Relaxed structures from a DFT study of Sn at the (11-23)[1-100] symmetric tilt grain boundary in hcp Ru

They can include metastable forms and reference structures, such as a clean host or a free molecule. Learned potentials proposed many of the starting structures, and made any amorphous part.

A periodic cell (Ru155Sn), relaxed in r2SCAN with the first 21 atoms held:
156
Lattice="7.0255 -5.8839 0 7.0255 5.8839 0 0 0 26.038" pbc="T T T"
Ru 4.684 -3.165 0
Ru 9.367 -3.165 0
Ru 7.025 2.719 0
Ru 1.209 0.243 0.578
Ru 5.892 0.243 0.578
Ru 10.576 0.243 0.578
Ru 6.915 -2.147 1.208
Ru 4.573 3.737 1.208
Ru 9.257 3.737 1.208
Ru 6.079 -4.632 1.687
Ru 3.737 1.252 1.687
Ru 8.42 1.252 1.687
Ru 7.972 -4.632 24.351
Ru 5.631 1.252 24.351
Ru 10.314 1.252 24.351
Ru 7.135 -2.147 24.83
Ru 4.794 3.737 24.83
Ru 9.478 3.737 24.83
Ru 3.475 0.243 25.46
Ru 8.159 0.243 25.46
Ru 12.842 0.243 25.46
Ru 4.513 -1.29 2.028
Ru 9.198 -1.291 2.03
Ru 6.856 4.593 2.027
Ru 8.398 -3.757 2.555
Ru 6.056 2.127 2.554
Ru 10.74 2.126 2.556
Ru 2.162 -0.331 3.075
Ru 6.846 -0.331 3.076
Ru 11.529 -0.332 3.076
Ru 6.056 -2.785 3.589
Ru 3.714 3.097 3.59
Ru 8.398 3.099 3.59
Ru 6.853 -5.279 4.076
Ru 4.513 0.608 4.072
Ru 9.195 0.609 4.074
Ru 3.719 -1.873 4.533
Ru 8.403 -1.875 4.536
Ru 6.059 4.011 4.531
Ru 2.155 1.543 5.028
Ru 6.839 1.545 5.023
Ru 11.522 1.543 5.025
Ru 1.378 -0.924 5.52
Ru 6.062 -0.925 5.519
Ru 10.746 -0.929 5.523
Ru 6.845 -3.405 6.008
Ru 4.503 2.482 6.013
Ru 9.185 2.48 6.009
Ru 3.711 0.002 6.498
Ru 8.392 -0.004 6.502
Ru 13.079 -0.003 6.499
Ru 4.499 -2.481 6.987
Ru 9.182 -2.48 6.998
Ru 6.843 3.397 6.988
Ru 1.374 0.928 7.48
Ru 6.057 0.927 7.478
Ru 10.741 0.927 7.474
Ru 2.144 -1.541 7.97
Ru 6.834 -1.538 7.97
Ru 11.513 -1.541 7.972
Ru 6.049 -4.006 8.451
Ru 3.709 1.868 8.474
Ru 8.389 1.87 8.465
Ru 4.497 -0.608 8.927
Ru 9.183 -0.611 8.919
Ru 6.846 5.283 8.933
Ru 3.699 -3.091 9.4
Ru 8.385 -3.099 9.429
Ru 6.05 2.79 9.407
Ru 2.147 0.326 9.928
Ru 6.817 0.328 9.927
Ru 11.52 0.323 9.925
Ru 6.015 -2.112 10.432
Ru 8.387 3.748 10.448
Ru 10.709 -2.128 10.455
Ru 6.82 -4.662 10.911
Ru 4.503 1.31 10.959
Ru 9.202 1.295 10.972
Ru 3.706 -1.241 11.323
Ru 8.39 -1.213 11.298
Ru 6.042 4.617 11.327
Ru 4.501 -3.761 11.79
Ru 9.275 -3.772 11.833
Ru 6.911 2.156 11.8
Ru 1.201 -0.293 12.419
Ru 10.571 -0.276 12.43
Ru 5.889 -0.2 12.407
Sn 7.023 -2.837 13.02
Ru 4.71 3.14 13.04
Ru 9.329 3.143 12.994
Ru 3.476 -0.28 13.61
Ru 12.843 -0.3 13.625
Ru 8.155 -0.208 13.635
Ru 4.772 -3.778 14.204
Ru 9.543 -3.77 14.249
Ru 7.134 2.148 14.239
Ru 5.653 -1.218 14.74
Ru 10.337 -1.246 14.715
Ru 8.001 4.612 14.713
Ru 7.225 -4.668 15.129
Ru 4.842 1.292 15.069
Ru 9.541 1.305 15.077
Ru 3.336 -2.132 15.582
Ru 8.03 -2.115 15.609
Ru 5.658 3.744 15.59
Ru 2.525 0.318 16.115
Ru 7.228 0.325 16.113
Ru 11.898 0.321 16.112
Ru 5.66 -3.102 16.609
Ru 10.345 -3.093 16.637
Ru 7.995 2.786 16.631
Ru 4.862 -0.614 17.119
Ru 9.549 -0.611 17.112
Ru 7.199 5.28 17.108
Ru 7.997 -4.009 17.587
Ru 5.656 1.866 17.574
Ru 10.337 1.865 17.563
Ru 2.532 -1.546 18.067
Ru 7.211 -1.543 18.07
Ru 11.902 -1.545 18.07
Ru 3.305 0.924 18.564
Ru 7.99 0.923 18.56
Ru 12.672 0.925 18.558
Ru 4.864 -2.484 19.04
Ru 9.548 -2.485 19.051
Ru 7.205 3.393 19.051
Ru 0.968 -0.006 19.54
Ru 5.655 -0.007 19.536
Ru 10.338 -0.001 19.54
Ru 7.203 -3.408 20.031
Ru 4.862 2.477 20.029
Ru 9.546 2.478 20.026
Ru 3.304 -0.932 20.516
Ru 7.987 -0.928 20.52
Ru 12.671 -0.928 20.518
Ru 2.528 1.541 21.013
Ru 7.21 1.542 21.017
Ru 11.895 1.541 21.011
Ru 5.647 -1.876 21.502
Ru 10.332 -1.873 21.506
Ru 7.991 4.009 21.508
Ru 7.196 -5.281 21.963
Ru 4.854 0.607 21.965
Ru 9.537 0.607 21.966
Ru 7.995 -2.786 22.449
Ru 5.652 3.099 22.449
Ru 10.337 3.097 22.448
Ru 2.522 -0.333 22.962
Ru 7.206 -0.332 22.962
Ru 11.889 -0.332 22.963
Ru 5.654 -3.757 23.483
Ru 3.311 2.125 23.483
Ru 7.995 2.126 23.484
Ru 4.853 -1.293 24.01
Ru 9.538 -1.292 24.013
Ru 7.195 4.591 24.013

A periodic cell (Ru155Sn), relaxed in r2SCAN with the first 21 atoms held:
156
Lattice="7.0255 -5.8839 0 7.0255 5.8839 0 0 0 26.038" pbc="T T T"
Ru 4.684 -3.165 0
Ru 9.367 -3.165 0
Ru 7.025 2.719 0
Ru 1.209 0.243 0.578
Ru 5.892 0.243 0.578
Ru 10.576 0.243 0.578
Ru 6.915 -2.147 1.208
Ru 4.573 3.737 1.208
Ru 9.257 3.737 1.208
Ru 6.079 -4.632 1.687
Ru 3.737 1.252 1.687
Ru 8.42 1.252 1.687
Ru 7.972 -4.632 24.351
Ru 5.631 1.252 24.351
Ru 10.314 1.252 24.351
Ru 7.135 -2.147 24.83
Ru 4.794 3.737 24.83
Ru 9.478 3.737 24.83
Ru 3.475 0.243 25.46
Ru 8.159 0.243 25.46
Ru 12.842 0.243 25.46
Ru 4.516 -1.288 2.029
Ru 9.199 -1.289 2.029
Ru 6.857 4.595 2.025
Ru 8.401 -3.753 2.554
Ru 6.059 2.132 2.554
Ru 10.742 2.13 2.555
Ru 2.166 -0.327 3.075
Ru 6.849 -0.327 3.076
Ru 11.532 -0.327 3.075
Ru 6.06 -2.783 3.591
Ru 3.719 3.105 3.589
Ru 8.401 3.104 3.588
Ru 6.859 -5.265 4.072
Ru 4.518 0.614 4.074
Ru 9.199 0.615 4.073
Ru 3.724 -1.867 4.534
Ru 8.408 -1.867 4.533
Ru 6.067 4.021 4.528
Ru 2.163 1.553 5.022
Ru 6.845 1.553 5.022
Ru 11.527 1.557 5.025
Ru 1.387 -0.912 5.519
Ru 6.071 -0.917 5.524
Ru 10.754 -0.915 5.519
Ru 6.85 -3.393 6.007
Ru 4.513 2.487 6.005
Ru 9.198 2.493 6.008
Ru 3.723 0.011 6.505
Ru 8.404 0.017 6.501
Ru 13.086 0.007 6.502
Ru 4.509 -2.468 6.989
Ru 9.186 -2.462 6.986
Ru 6.853 3.419 6.986
Ru 1.385 0.941 7.469
Ru 6.068 0.943 7.471
Ru 10.753 0.935 7.478
Ru 2.16 -1.53 7.975
Ru 6.843 -1.521 7.974
Ru 11.528 -1.528 7.971
Ru 3.717 1.892 8.428
Ru 6.065 -3.99 8.468
Ru 8.416 1.892 8.452
Ru 4.513 -0.595 8.946
Ru 9.196 -0.592 8.939
Ru 6.852 5.294 8.925
Ru 3.716 -3.074 9.423
Ru 8.394 -3.077 9.417
Ru 6.072 2.815 9.406
Ru 2.172 0.361 9.907
Ru 6.875 0.375 9.898
Ru 11.531 0.354 9.918
Ru 6.064 -2.155 10.436
Ru 8.401 3.79 10.443
Ru 10.721 -2.095 10.451
Ru 4.482 1.36 10.844
Ru 6.853 -4.595 10.971
Ru 9.196 1.296 10.972
Ru 8.441 -1.272 11.342
Ru 3.644 -1.238 11.335
Ru 6.045 4.663 11.328
Ru 4.576 -3.731 11.804
Ru 9.273 -3.731 11.81
Ru 6.949 2.248 11.813
Ru 1.23 -0.26 12.381
Sn 5.848 -0.212 12.429
Ru 10.6 -0.247 12.418
Ru 4.653 3.115 12.99
Ru 9.364 3.079 13.029
Ru 7.054 -2.86 13.065
Ru 8.148 -0.345 13.653
Ru 12.826 -0.313 13.659
Ru 3.352 -0.359 13.761
Ru 4.79 -3.786 14.228
Ru 9.475 -3.776 14.24
Ru 7.139 2.139 14.245
Ru 10.338 -1.265 14.708
Ru 8.023 4.623 14.704
Ru 5.639 -1.305 14.766
Ru 7.195 -4.641 15.077
Ru 9.525 1.245 15.079
Ru 4.831 1.254 15.097
Ru 3.305 -2.177 15.596
Ru 7.982 -2.161 15.573
Ru 5.631 3.716 15.582
Ru 7.202 0.309 16.119
Ru 11.882 0.297 16.127
Ru 2.497 0.312 16.162
Ru 5.642 -3.122 16.634
Ru 3.304 2.765 16.625
Ru 7.99 2.766 16.63
Ru 4.85 -0.628 17.124
Ru 9.529 -0.632 17.105
Ru 7.185 5.248 17.106
Ru 7.974 -4.033 17.584
Ru 10.322 1.841 17.585
Ru 5.641 1.851 17.576
Ru 2.521 -1.57 18.076
Ru 7.202 -1.567 18.065
Ru 11.884 -1.57 18.068
Ru 3.297 0.902 18.567
Ru 7.975 0.903 18.557
Ru 12.662 0.898 18.564
Ru 7.195 3.385 19.049
Ru 4.854 -2.504 19.054
Ru 9.538 -2.499 19.053
Ru 0.96 -0.017 19.542
Ru 5.645 -0.016 19.547
Ru 10.326 -0.018 19.539
Ru 7.193 -3.421 20.03
Ru 4.853 2.463 20.032
Ru 9.534 2.46 20.032
Ru 3.296 -0.943 20.521
Ru 7.98 -0.943 20.518
Ru 12.663 -0.943 20.521
Ru 2.52 1.53 21.015
Ru 7.204 1.529 21.013
Ru 11.887 1.528 21.015
Ru 5.642 -1.887 21.505
Ru 10.326 -1.886 21.506
Ru 7.984 3.997 21.504
Ru 7.191 -5.287 21.967
Ru 4.848 0.597 21.968
Ru 9.532 0.596 21.967
Ru 7.99 -2.792 22.45
Ru 5.648 3.092 22.449
Ru 10.332 3.091 22.45
Ru 2.517 -0.339 22.963
Ru 7.201 -0.338 22.962
Ru 11.885 -0.339 22.963
Ru 5.652 -3.763 23.484
Ru 3.309 2.121 23.486
Ru 7.993 2.121 23.484
Ru 4.851 -1.295 24.012
Ru 9.534 -1.295 24.012
Ru 7.193 4.588 24.011

A periodic cell (Ru155Sn), relaxed in r2SCAN with the first 21 atoms held:
156
Lattice="7.0255 -5.8839 0 7.0255 5.8839 0 0 0 26.038" pbc="T T T"
Ru 4.684 -3.165 0
Ru 9.367 -3.165 0
Ru 7.025 2.719 0
Ru 1.209 0.243 0.578
Ru 5.892 0.243 0.578
Ru 10.576 0.243 0.578
Ru 6.915 -2.147 1.208
Ru 4.573 3.737 1.208
Ru 9.257 3.737 1.208
Ru 6.079 -4.632 1.687
Ru 3.737 1.252 1.687
Ru 8.42 1.252 1.687
Ru 7.972 -4.632 24.351
Ru 5.631 1.252 24.351
Ru 10.314 1.252 24.351
Ru 7.135 -2.147 24.83
Ru 4.794 3.737 24.83
Ru 9.478 3.737 24.83
Ru 3.475 0.243 25.46
Ru 8.159 0.243 25.46
Ru 12.842 0.243 25.46
Ru 4.514 -1.292 2.028
Ru 9.196 -1.289 2.028
Ru 6.856 4.593 2.027
Ru 8.398 -3.758 2.552
Ru 6.056 2.126 2.554
Ru 10.739 2.126 2.553
Ru 2.161 -0.335 3.077
Ru 6.846 -0.33 3.073
Ru 11.527 -0.331 3.074
Ru 6.056 -2.786 3.587
Ru 3.713 3.099 3.589
Ru 8.397 3.104 3.587
Ru 6.853 -5.276 4.072
Ru 4.511 0.608 4.073
Ru 9.197 0.609 4.069
Ru 3.717 -1.87 4.532
Ru 8.4 -1.874 4.529
Ru 6.057 4.009 4.531
Ru 2.152 1.543 5.021
Ru 6.837 1.547 5.021
Ru 11.521 1.546 5.022
Ru 1.377 -0.928 5.518
Ru 6.058 -0.926 5.518
Ru 10.745 -0.929 5.52
Ru 6.841 -3.401 6.007
Ru 4.5 2.481 6.013
Ru 9.185 2.471 6.012
Ru 3.707 0.001 6.499
Ru 8.39 0 6.494
Ru 13.08 0 6.498
Ru 4.497 -2.482 6.988
Ru 9.185 -2.475 6.971
Ru 6.84 3.401 6.979
Ru 1.37 0.93 7.47
Ru 6.05 0.922 7.473
Ru 10.738 0.93 7.478
Ru 2.139 -1.536 7.976
Ru 6.818 -1.54 7.957
Ru 11.512 -1.538 7.953
Ru 6.049 -4.013 8.465
Ru 3.704 1.875 8.464
Ru 8.394 1.869 8.456
Ru 4.5 -0.608 8.944
Ru 9.177 -0.61 8.924
Ru 6.844 5.283 8.94
Ru 3.699 -3.095 9.415
Ru 8.359 -3.064 9.37
Ru 6.038 2.799 9.401
Ru 2.16 0.277 9.885
Ru 6.813 0.341 9.906
Ru 11.53 0.337 9.928
Ru 10.738 -2.087 10.401
Ru 8.388 3.738 10.449
Ru 6.038 -2.147 10.477
Ru 6.742 -4.666 10.947
Ru 4.551 1.259 10.93
Ru 9.202 1.297 10.967
Ru 3.697 -1.245 11.345
Ru 8.323 -1.158 11.292
Ru 6.023 4.6 11.338
Ru 4.527 -3.741 11.819
Sn 9.233 -3.742 11.844
Ru 6.907 2.125 11.803
Ru 1.198 -0.356 12.386
Ru 5.911 -0.277 12.413
Ru 10.577 -0.284 12.396
Ru 9.342 3.119 13.014
Ru 7.052 -2.728 13.064
Ru 4.774 3.131 13.13
Ru 12.835 -0.273 13.623
Ru 8.165 -0.249 13.624
Ru 3.461 -0.313 13.677
Ru 4.814 -3.751 14.234
Ru 7.144 2.147 14.244
Ru 9.551 -3.744 14.347
Ru 5.658 -1.255 14.711
Ru 10.349 -1.24 14.705
Ru 8.007 4.642 14.722
Ru 7.197 -4.599 15.07
Ru 4.876 1.262 15.091
Ru 9.552 1.285 15.081
Ru 3.325 -2.138 15.593
Ru 8.009 -2.132 15.601
Ru 5.673 3.745 15.613
Ru 2.54 0.316 16.138
Ru 7.219 0.325 16.117
Ru 11.898 0.327 16.116
Ru 5.666 -3.099 16.628
Ru 8.006 2.784 16.629
Ru 10.357 -3.087 16.658
Ru 4.867 -0.617 17.116
Ru 9.552 -0.608 17.108
Ru 7.209 5.275 17.116
Ru 7.997 -4.01 17.581
Ru 5.659 1.866 17.581
Ru 10.342 1.864 17.582
Ru 2.536 -1.552 18.072
Ru 7.221 -1.551 18.065
Ru 11.906 -1.55 18.073
Ru 3.31 0.92 18.571
Ru 7.996 0.922 18.562
Ru 12.678 0.923 18.564
Ru 4.87 -2.482 19.052
Ru 9.55 -2.484 19.058
Ru 7.21 3.401 19.052
Ru 0.975 -0.003 19.542
Ru 5.659 -0.002 19.543
Ru 10.341 -0.001 19.544
Ru 7.207 -3.408 20.031
Ru 4.865 2.478 20.033
Ru 9.548 2.477 20.033
Ru 3.308 -0.932 20.521
Ru 7.988 -0.928 20.521
Ru 12.674 -0.929 20.519
Ru 2.531 1.541 21.017
Ru 7.214 1.542 21.015
Ru 11.898 1.54 21.015
Ru 5.651 -1.876 21.506
Ru 10.334 -1.874 21.508
Ru 7.992 4.008 21.506
Ru 7.199 -5.277 21.967
Ru 4.856 0.607 21.968
Ru 9.539 0.606 21.967
Ru 7.996 -2.786 22.451
Ru 5.655 3.098 22.451
Ru 10.338 3.096 22.451
Ru 2.523 -0.333 22.964
Ru 7.207 -0.333 22.965
Ru 11.89 -0.331 22.963
Ru 5.654 -3.758 23.484
Ru 3.312 2.125 23.486
Ru 7.995 2.126 23.485
Ru 4.853 -1.293 24.012
Ru 9.537 -1.293 24.014
Ru 7.196 4.592 24.013

A periodic cell (Ru155Sn), relaxed in r2SCAN with the first 21 atoms held:
156
Lattice="7.0255 -5.8839 0 7.0255 5.8839 0 0 0 26.038" pbc="T T T"
Ru 4.684 -3.165 0
Ru 9.367 -3.165 0
Ru 7.025 2.719 0
Ru 1.209 0.243 0.578
Ru 5.892 0.243 0.578
Ru 10.576 0.243 0.578
Ru 6.915 -2.147 1.208
Ru 4.573 3.737 1.208
Ru 9.257 3.737 1.208
Ru 6.079 -4.632 1.687
Ru 3.737 1.252 1.687
Ru 8.42 1.252 1.687
Ru 7.972 -4.632 24.351
Ru 5.631 1.252 24.351
Ru 10.314 1.252 24.351
Ru 7.135 -2.147 24.83
Ru 4.794 3.737 24.83
Ru 9.478 3.737 24.83
Ru 3.475 0.243 25.46
Ru 8.159 0.243 25.46
Ru 12.842 0.243 25.46
Ru 4.518 -1.291 2.028
Ru 9.201 -1.29 2.028
Ru 6.859 4.593 2.028
Ru 8.402 -3.76 2.558
Ru 6.061 2.129 2.555
Ru 10.743 2.129 2.552
Ru 2.168 -0.328 3.074
Ru 6.85 -0.331 3.077
Ru 11.535 -0.33 3.074
Ru 6.063 -2.785 3.592
Ru 3.722 3.099 3.591
Ru 8.405 3.102 3.587
Ru 6.864 -5.272 4.072
Ru 4.523 0.609 4.074
Ru 9.206 0.61 4.069
Ru 3.728 -1.869 4.532
Ru 8.413 -1.873 4.532
Ru 6.071 4.014 4.531
Ru 2.165 1.546 5.021
Ru 6.851 1.541 5.027
Ru 11.534 1.545 5.021
Ru 1.391 -0.932 5.523
Ru 6.075 -0.925 5.526
Ru 10.759 -0.924 5.521
Ru 6.858 -3.403 6.013
Ru 4.518 2.481 6.011
Ru 9.201 2.481 6.013
Ru 3.727 0 6.494
Ru 8.408 0.006 6.487
Ru 13.093 0.001 6.495
Ru 4.518 -2.483 6.994
Ru 9.198 -2.476 6.986
Ru 6.861 3.406 6.992
Ru 1.396 0.932 7.477
Ru 6.079 0.931 7.469
Ru 10.766 0.935 7.465
Ru 2.165 -1.541 7.968
Ru 6.858 -1.538 7.976
Ru 11.532 -1.53 7.968
Ru 6.07 -4.008 8.477
Ru 3.722 1.884 8.469
Ru 8.419 1.872 8.471
Ru 4.53 -0.601 8.926
Ru 9.217 -0.584 8.889
Ru 6.865 5.272 8.937
Ru 8.402 -3.15 9.389
Ru 3.742 -3.079 9.419
Ru 6.047 2.806 9.412
Ru 2.165 0.304 9.912
Ru 11.529 0.331 9.932
Ru 6.841 0.372 9.899
Ru 10.815 -2.161 10.442
Ru 6.037 -2.141 10.433
Ru 8.396 3.764 10.452
Ru 9.238 1.363 10.93
Ru 6.877 -4.607 10.984
Ru 4.543 1.298 10.958
Ru 3.733 -1.248 11.331
Ru 6.063 4.642 11.339
Sn 8.415 -1.302 11.395
Ru 9.298 -3.866 11.83
Ru 4.593 -3.725 11.815
Ru 6.928 2.149 11.81
Ru 1.21 -0.297 12.438
Ru 5.827 -0.223 12.47
Ru 10.617 -0.21 12.46
Ru 9.374 3.132 13.026
Ru 4.687 3.154 13.029
Ru 6.994 -2.827 13.091
Ru 3.457 -0.275 13.627
Ru 12.864 -0.23 13.609
Ru 8.011 -0.287 13.773
Ru 9.454 -3.765 14.239
Ru 7.116 2.164 14.23
Ru 4.772 -3.743 14.253
Ru 5.649 -1.253 14.724
Ru 10.286 -1.274 14.703
Ru 7.964 4.62 14.72
Ru 7.184 -4.609 15.111
Ru 4.837 1.283 15.072
Ru 9.524 1.263 15.056
Ru 7.984 -2.153 15.602
Ru 3.282 -2.147 15.598
Ru 5.631 3.749 15.59
Ru 2.503 0.32 16.118
Ru 7.179 0.328 16.146
Ru 11.86 0.317 16.109
Ru 5.63 -3.11 16.634
Ru 10.319 -3.105 16.63
Ru 7.977 2.783 16.627
Ru 4.837 -0.617 17.107
Ru 9.523 -0.618 17.11
Ru 7.178 5.265 17.114
Ru 7.975 -4.027 17.592
Ru 5.626 1.869 17.575
Ru 10.31 1.86 17.565
Ru 2.509 -1.555 18.067
Ru 7.192 -1.553 18.073
Ru 11.877 -1.548 18.068
Ru 3.286 0.919 18.563
Ru 7.971 0.917 18.567
Ru 12.651 0.918 18.558
Ru 4.842 -2.487 19.05
Ru 9.53 -2.486 19.052
Ru 7.186 3.395 19.051
Ru 0.952 -0.005 19.544
Ru 5.636 -0.005 19.54
Ru 10.318 -0.006 19.539
Ru 7.186 -3.412 20.032
Ru 4.846 2.472 20.029
Ru 9.531 2.474 20.029
Ru 3.288 -0.932 20.517
Ru 7.973 -0.933 20.519
Ru 12.657 -0.933 20.519
Ru 2.515 1.538 21.015
Ru 7.198 1.538 21.015
Ru 11.882 1.538 21.012
Ru 5.637 -1.877 21.505
Ru 10.321 -1.876 21.506
Ru 7.979 4.005 21.506
Ru 7.186 -5.282 21.966
Ru 4.845 0.604 21.965
Ru 9.528 0.604 21.966
Ru 7.985 -2.787 22.449
Ru 5.643 3.097 22.448
Ru 10.329 3.096 22.449
Ru 2.515 -0.334 22.963
Ru 7.198 -0.334 22.963
Ru 11.883 -0.334 22.963
Ru 5.649 -3.759 23.484
Ru 3.307 2.124 23.484
Ru 7.992 2.124 23.485
Ru 4.85 -1.294 24.012
Ru 9.533 -1.294 24.011
Ru 7.193 4.591 24.012

A periodic cell (Ru155Sn), relaxed in r2SCAN with the first 21 atoms held:
156
Lattice="7.0255 -5.8839 0 7.0255 5.8839 0 0 0 26.038" pbc="T T T"
Ru 4.684 -3.165 0
Ru 9.367 -3.165 0
Ru 7.025 2.719 0
Ru 1.209 0.243 0.578
Ru 5.892 0.243 0.578
Ru 10.576 0.243 0.578
Ru 6.915 -2.147 1.208
Ru 4.573 3.737 1.208
Ru 9.257 3.737 1.208
Ru 6.079 -4.632 1.687
Ru 3.737 1.252 1.687
Ru 8.42 1.252 1.687
Ru 7.972 -4.632 24.351
Ru 5.631 1.252 24.351
Ru 10.314 1.252 24.351
Ru 7.135 -2.147 24.83
Ru 4.794 3.737 24.83
Ru 9.478 3.737 24.83
Ru 3.475 0.243 25.46
Ru 8.159 0.243 25.46
Ru 12.842 0.243 25.46
Ru 4.513 -1.285 2.024
Ru 9.197 -1.286 2.027
Ru 6.859 4.593 2.031
Ru 8.4 -3.75 2.554
Ru 6.059 2.136 2.555
Ru 10.742 2.134 2.553
Ru 2.162 -0.323 3.075
Ru 6.844 -0.32 3.074
Ru 11.528 -0.323 3.076
Ru 6.056 -2.774 3.585
Ru 3.713 3.109 3.589
Ru 8.397 3.109 3.588
Ru 6.855 -5.263 4.071
Ru 4.514 0.626 4.073
Ru 9.197 0.626 4.073
Ru 3.719 -1.858 4.529
Ru 8.404 -1.86 4.534
Ru 6.063 4.027 4.527
Ru 2.155 1.559 5.028
Ru 6.839 1.552 5.032
Ru 11.523 1.562 5.023
Ru 1.381 -0.909 5.522
Ru 6.064 -0.91 5.526
Ru 10.749 -0.908 5.521
Ru 6.85 -3.382 5.999
Ru 4.507 2.5 6.004
Ru 9.185 2.5 6.009
Ru 3.712 0.02 6.5
Ru 8.396 0.02 6.502
Ru 13.082 0.026 6.493
Ru 9.189 -2.453 6.978
Ru 4.493 -2.443 6.974
Ru 6.842 3.433 6.995
Ru 1.373 0.953 7.48
Ru 6.063 0.953 7.478
Ru 10.744 0.962 7.479
Ru 2.149 -1.52 7.981
Ru 6.831 -1.52 7.984
Ru 11.526 -1.504 7.981
Ru 6.045 -3.966 8.41
Ru 3.711 1.904 8.453
Ru 8.397 1.896 8.473
Ru 4.481 -0.565 8.932
Ru 9.203 -0.563 8.93
Ru 6.848 5.27 8.91
Ru 3.705 -3.063 9.409
Ru 8.425 -3.029 9.375
Ru 6.052 2.811 9.411
Ru 11.476 0.348 9.938
Ru 2.177 0.359 9.921
Ru 6.841 0.368 9.925
Ru 10.741 -2.096 10.44
Ru 5.991 -2.025 10.434
Ru 8.379 3.777 10.448
Ru 4.521 1.315 10.937
Sn 6.794 -4.53 11.004
Ru 9.182 1.301 10.983
Ru 3.689 -1.201 11.348
Ru 8.393 -1.248 11.335
Ru 6.075 4.596 11.404
Ru 9.349 -3.674 11.841
Ru 6.904 2.162 11.819
Ru 4.432 -3.651 11.872
Ru 5.883 -0.231 12.437
Ru 10.554 -0.253 12.454
Ru 1.19 -0.204 12.521
Ru 4.621 3.08 12.984
Ru 9.261 3.18 12.964
Ru 7.133 -2.725 13.142
Ru 8.141 -0.299 13.645
Ru 12.789 -0.397 13.718
Ru 3.473 -0.311 13.663
Ru 4.871 -3.796 14.216
Ru 7.152 2.092 14.248
Ru 9.472 -3.798 14.268
Ru 5.66 -1.279 14.715
Ru 10.336 -1.286 14.727
Ru 7.999 4.589 14.751
Ru 7.188 -4.673 15.063
Ru 4.864 1.235 15.077
Ru 9.556 1.244 15.051
Ru 3.334 -2.181 15.567
Ru 7.998 -2.177 15.617
Ru 5.652 3.701 15.6
Ru 2.533 0.279 16.14
Ru 7.212 0.294 16.129
Ru 11.888 0.285 16.14
Ru 5.655 -3.13 16.633
Ru 3.316 2.745 16.628
Ru 8.004 2.741 16.631
Ru 4.859 -0.643 17.107
Ru 9.541 -0.64 17.111
Ru 7.195 5.237 17.127
Ru 7.99 -4.051 17.572
Ru 5.651 1.831 17.581
Ru 10.333 1.839 17.574
Ru 2.531 -1.581 18.064
Ru 7.21 -1.582 18.073
Ru 11.896 -1.576 18.074
Ru 3.305 0.894 18.566
Ru 7.989 0.891 18.567
Ru 12.671 0.896 18.569
Ru 4.86 -2.511 19.049
Ru 9.544 -2.51 19.05
Ru 7.204 3.373 19.053
Ru 0.97 -0.029 19.543
Ru 5.651 -0.025 19.544
Ru 10.334 -0.027 19.54
Ru 7.202 -3.43 20.031
Ru 4.858 2.455 20.031
Ru 9.544 2.453 20.03
Ru 3.301 -0.95 20.52
Ru 7.986 -0.95 20.52
Ru 12.67 -0.949 20.521
Ru 2.526 1.524 21.014
Ru 7.209 1.521 21.014
Ru 11.893 1.523 21.015
Ru 5.647 -1.891 21.506
Ru 10.33 -1.89 21.506
Ru 7.989 3.991 21.504
Ru 7.194 -5.292 21.969
Ru 4.852 0.591 21.968
Ru 9.537 0.592 21.966
Ru 7.993 -2.797 22.45
Ru 5.651 3.087 22.45
Ru 10.335 3.087 22.449
Ru 2.52 -0.342 22.963
Ru 7.204 -0.341 22.965
Ru 11.887 -0.342 22.962
Ru 5.653 -3.766 23.485
Ru 3.312 2.118 23.485
Ru 7.996 2.118 23.483
Ru 4.852 -1.297 24.011
Ru 9.536 -1.298 24.012
Ru 7.193 4.586 24.01
